anti-ThCr2Si2-type La₂BiO₂ | r²SCAN | magnetic moment: 0.0 μB per atom